| formula | case | theory | remark | q for all EF within the Si band gap [e] |
|---|---|---|---|---|
| O dangling bond (backed by one Si) with F in place of the O near the interface of SiO2 on Si(001) (model 3) | 5.4 Å into the amorphous SiO2 from interface 1 | HSE06 | one site in one model; shallow levels aren't counted | 0.00 |